DFT results

formula & space group & method & remark & formation energy [eV per atom] \\
\hline
Sn2Si3 & Cm & PET-OMAD-S (machine-learned potential) & - & 0.11 \\
Ga2Sb2S3Te3 & R-3m, #166 & optB88-vdW & doubtful: it includes the strain energy of another functional's geometry & -0.25 \\
In4PSb3 & R3m & DFT-HSE06 & - & -0.21 \\
LaIn2BiS4 & P2/m & PET-OMat-S (machine-learned potential) & - & -0.90 \\